InAl₂Sb₃(100) slab (space group C2), 6.7 Å thick film; HSE; E_surf 0.56 J/m²
Mo₆Ag(001) slab (space group Fmmm), 15.8 Å thick film; PET-OMAD-S (machine-learned potential); E_surf 3.05 J/m²
Zn₅STe₄(100) slab (space group Imm2), 8.4 Å thick film; DFT-LDA (remark: doubtful: it includes the strain energy of another functional's geometry); E_surf 0.40 J/m²
Sc₅Pt₄Ga(110) slab (space group P4/mmm), 7.0 Å thick film; PET-MAD-S 1.6 (machine-learned potential); E_surf 1.18 J/m²
Pd₂Ag₂Al(110) slab (space group I4/mmm), 6.1 Å thick film; GGA-PBEsol; E_surf 1.40 J/m²
La2RuCo3 (space group P63/mmc), (10-10) surface, 13.3 Å film; GGA-PBEsol; E_surf 1.28 J/m²
TiRu3P2 (space group Pmc21), (010) surface, 6.8 Å film; GGA-PBEsol; E_surf 2.53 J/m²
SrMg2O3 (space group Immm), (100) surface, 10.0 Å film; r²SCAN; E_surf 1.48 J/m²
Sc₅IrNi₄(110) slab (space group P4/mmm), 8.8 Å thick film; GGA-PBEsol; E_surf 1.54 J/m²
CaZn(112̄0) slab (space group R3̄m), 6.5 Å thick film; HSE (remark: doubtful: it includes the strain energy of another functional's geometry); E_surf 0.70 J/m²
Ca₃PdIn₃Sn₂(101̄0) slab (space group P6̄2m), 13.1 Å thick film; HSE (remark: doubtful: it includes the strain energy of another functional's geometry); E_surf 0.77 J/m²
LaMnSi(100) slab (space group P4/nmm), 6.0 Å thick film; GGA-PBEsol; E_surf 1.36 J/m²
Y₃Ge₂Si₂(001) slab (space group C2/m), 13.4 Å thick film; GGA-PBEsol; E_surf 1.14 J/m²
scheelite GdNbO₄(001) slab, 5.5 Å thick film; N12 (remark: doubtful: it includes the strain energy of another functional's geometry); E_surf 0.71 J/m²
Ta₃Mo₄(001) slab (space group I4/mmm), 11.2 Å thick film; optB88-vdW (remark: doubtful: it includes the strain energy of another functional's geometry); E_surf 4.00 J/m²
AgInSn₃(001) slab (space group C2/m), 5.8 Å thick film; HSE (remark: doubtful: it includes the strain energy of another functional's geometry); E_surf 0.37 J/m²
Ga₃PAs₂(010) slab (space group Cmc2₁), 10.2 Å thick film; MACE-MPA-0+D3(BJ) (machine-learned potential); E_surf 0.79 J/m²
Ta₈Sn(100) slab (space group I4/mmm), 4.9 Å thick film; HSE (remark: doubtful: it includes the strain energy of another functional's geometry); E_surf 3.15 J/m²
Sc₂In₂GaN₅(100) slab (space group C2/m), 4.6 Å thick film; r²SCAN; E_surf 2.61 J/m²
FeCo₅Al₆(010) slab (space group Cmmm), 18.0 Å thick film; WC (remark: doubtful: it includes the strain energy of another functional's geometry); E_surf 2.66 J/m²
SrMg₃SnN₄(010) slab (space group Cm), 3.4 Å thick film; GGA-PBEsol; E_surf 1.35 J/m²
FrLi₂As(010) slab (space group Pmmn), 7.0 Å thick film; GGA-PBEsol; E_surf 0.36 J/m²
Nb3Cr (space group Fm-3m), (110) surface, 4.5 Å film; SOGGA; E_surf 2.55 J/m²
SrCaF₂(101̄0) slab (space group R3̄m), 11.8 Å thick film; r²SCAN; E_surf 0.60 J/m²
Ta2Rh (space group I4/mcm), (100) surface, 12.5 Å film; optB88-vdW (remark: doubtful: it includes the strain energy of another functional's geometry); E_surf 2.82 J/m²
YNiAu(001) slab (space group P2₁/c), 6.8 Å thick film; DFT-LDA (remark: doubtful: it includes the strain energy of another functional's geometry); E_surf 1.94 J/m²
ZrTaSi(100) slab (space group P4/nmm), 7.6 Å thick film; PET-MAD-S 1.6 (machine-learned potential); E_surf 2.46 J/m²
TiTaWRu (space group P4mm), (110) surface, 17.7 Å film; PET-MAD-S 1.6 (machine-learned potential); E_surf 2.98 J/m²
Y3Ru2Zn (space group P4/mmm), (110) surface, 4.8 Å film; HSEsol (remark: doubtful: it includes the strain energy of another functional's geometry); E_surf 1.46 J/m²
Pt₅Ni₄(110) slab (space group I4/mmm), 11.3 Å thick film; MEAM (force field); E_surf 2.09 J/m²
Cu2CdSiS2Se2 (space group Fmm2), (110) surface, 5.5 Å film; r²SCAN+SOC (remark: doubtful: it includes the strain energy of another functional's geometry); E_surf 0.46 J/m²
ZrPt₅Zn₄(110) slab (space group P4/mmm), 4.1 Å thick film; GGA-PBEsol; E_surf 1.76 J/m²